First-principles data

At the vdW-DF-C09 level, orthorhombic Ti3NbCo12 (space group Cmmm) (at 5 GPa) shows a density of states within about 0.4 eV of the Fermi level of 1.220 states/eV per atom.
According to GGA-PBEsol, Fe5CuSe6 (space group R-3) (+1.5% biaxial strain in the (0001) plane, other dimensions held) has a density of states within about 0.4 eV of the Fermi level of 1.033 states/eV per atom, a spin polarisation near the Fermi level of -40.40 % and a largest spin moment on one atom of 2.541 μB.
At the TPSS level, hexagonal TiCo6Ge6 (space group P6/mmm) (-2% biaxial strain in the (11-20) plane) shows a density of states within about 0.4 eV of the Fermi level of 0.686 states/eV per atom.
According to GGA-PBEsol, orthorhombic Ti4CN3 (space group Pmmm) (at 9 GPa) has a density of states within about 0.4 eV of the Fermi level of 0.345 states/eV per atom.
At the r²SCAN level, orthorhombic WMo3N4 (space group Cmce) (remark: doubtful: the cells may differ in a second way, such as a distortion that only some of them made, so their differences needn't come from the stated change) shows a density of states within about 0.4 eV of the Fermi level of 0.457 states/eV per atom.
According to GGA-PBE, monoclinic Al8C3Sn3 (space group C2/m) (at 7.5 GPa) has a density of states within about 0.4 eV of the Fermi level of 0.251 states/eV per atom.
According to GGA-PBEsol, orthorhombic Ta2NbPS10 (space group Pmm2) (at 0.5 GPa) (remark: doubtful: the cell's symmetry or starting geometry may have kept it from a lower structure) has a density of states within about 0.4 eV of the Fermi level of 0.423 states/eV per atom.
At the GGA-PBEsol level, magnetite (Fe3O4) (space group Fd-3m) (-1% uniaxial strain along [001]) shows a density of states within about 0.4 eV of the Fermi level of 0.498 states/eV per atom, a spin polarisation near the Fermi level of -64.62 %, a largest spin moment on one atom of 3.476 μB, an energy relative to the unstrained cell of 0.463 meV/atom and a uniaxial stress, positive in tension of -1.337 GPa. In experiments on unstrained Fe3O4 (Fd-3m), the ordered moment is 4 μB (powder, for Fe, 298 K, A (tetrahedral) site, room temperature uncertain).
At the DFT-LDA level, BaMoP2O8 (space group C2/m) (+1.6% biaxial strain in the (001) plane) (remark: doubtful) shows a density of states within about 0.4 eV of the Fermi level of 0.260 states/eV per atom and a spin polarisation near the Fermi level of 88.33 %.
According to WC, rhombohedral Ta6NbC7 (space group R-3m) (at 12 GPa) has a density of states within about 0.4 eV of the Fermi level of 0.309 states/eV per atom.
At the r2SCAN+D3(BJ) level, NbMoReWS8 (space group Pmm2) (-1% biaxial strain in the (010) plane) shows a density of states within about 0.4 eV of the Fermi level of 0.347 states/eV per atom, an energy relative to the unstrained cell of 3.168 meV/atom and a mean in-plane stress, positive in tension of -2.614 GPa.
At the GGA-PBE level, SiSb2 (space group Pa-3) shows a density of states within about 0.4 eV of the Fermi level of 0.413 states/eV per atom.